Relaxed structures from a DFT study of the aqueous cleavage of the Ti-O bond of Ti(OH)2F-OTi(OH)3 (a cluster model of TiO2) by OH⁻; 3 further explicit waters, hydrolysis

They can include metastable forms and fragments. Learned potentials proposed many of the starting structures.

The products' complex (1 F, 12 H, 10 O and 2 Ti atoms, charge -1, singlet), relaxed in B3LYP-D4 in a continuum of water:
25
pbc="F F F"
O -1.001 0.172 2.002
Ti 0.787 0.896 1.753
O 1.841 1.055 0.113
O 1.3 1.904 2.978
O 1.566 -0.834 2.121
Ti -0.316 -2.162 -0.934
O -1.524 -0.928 -0.335
O -0.357 -2.649 -2.742
F -1.302 -3.675 -0.491
O 0.892 -0.511 -1.721
O -0.307 2.571 0.734
O 1.097 -2.47 0.136
O -1.492 1.554 -1.458
H -1.714 0.77 2.268
H 1.933 1.946 -0.255
H 0.395 0.066 -2.322
H -1.384 -0.54 0.59
H 0.293 -2.245 -3.336
H 1.277 0.109 -1.01
H -0.786 2.26 -0.084
H -0.984 2.984 1.292
H 2.434 -0.885 2.546
H 1.328 -1.866 0.917
H -2.396 1.861 -1.621
H -1.584 0.619 -1.141

The reactants' complex (1 F, 12 H, 10 O and 2 Ti atoms, charge -1, singlet), relaxed in B3LYP-D4 in a continuum of water:
25
pbc="F F F"
O 0.863 0.133 3.244
Ti 0.669 0.49 1.421
O -0.092 2.215 1.546
O 2.124 0.978 0.327
O -0.742 -0.206 0.618
Ti -1.909 -0.037 -0.897
O -1.126 0.672 -2.201
O -1.755 -1.937 -1.215
F -3.763 0.014 -1.197
O -2.368 1.85 0.204
O 0.971 -2.382 -1.15
O 1.564 0.114 -2.271
O 1.657 -1.53 1.284
H 0.39 0.697 3.876
H -1.562 2.172 0.693
H 2.98 0.554 0.499
H -0.017 -2.3 -1.156
H 0.418 2.995 1.811
H -2.692 2.593 -0.327
H 1.262 -1.572 -1.635
H -2.046 -2.253 -2.084
H 0.604 0.346 -2.333
H 1.824 0.475 -1.393
H 1.425 -1.928 0.391
H 1.32 -2.154 1.945

The reactants' complex (1 F, 12 H, 10 O and 2 Ti atoms, charge -1, singlet), relaxed in B3LYP-D4 in a continuum of water:
25
pbc="F F F"
O 0.054 -0.609 2.112
Ti 1.036 0.713 1.148
O 1.952 2.209 1.811
O -2.786 0.877 0.245
O 0.621 0.747 -0.542
Ti 0.129 -0.393 -2.095
O 0.777 0.49 -3.35
O -1.723 0.157 -2.086
F -0.158 -2.084 -2.917
O 1.984 -1.455 -1.43
O 2.543 -0.435 0.962
O -0.839 -1.893 -0.152
O -0.786 1.894 1.65
H -0.685 -0.32 2.668
H 1.571 3.099 1.838
H -3.096 0.061 0.665
H 2.276 -1.193 -0.51
H -0.408 -2.758 -0.206
H 1.898 -2.42 -1.429
H 2.89 -0.924 1.722
H -1.572 1.533 1.138
H -0.565 -1.524 0.723
H -1.982 0.806 -2.756
H -0.733 2.836 1.424
H -2.398 0.585 -0.633
